Crystal; Space group; Case; Method; Remark; Lattice heat conductivity for 1 × 10¹⁷ defects per cubic centimetre at room temperature [W/(m K)]; Lattice thermal conductivity at room temperature for a defect concentration of 1 × 10¹⁸ cm⁻³ [W/(m K)]; k_L (300 K, defect conc. 1e19 cm⁻³) [W/(m K)]; κ_latt(300 K) at a defect concentration of 1×10²⁰ cm⁻³ [W/(m K)]
C; Fd-3m, #227; S(C) defect, q = +1, 1 unpaired spin, without phonon-carrier scattering; HSE06 (partly with r2SCAN force constants) + T-matrix and Boltzmann transport; "the same calculation in r2SCAN missed its lab check on dopants that give free carriers; leaves out scattering by the defect's spin or reorientation; from a small supercell, whose images affect the defect strongly; the force constants are rough"; 2590; 2390; 1610; 657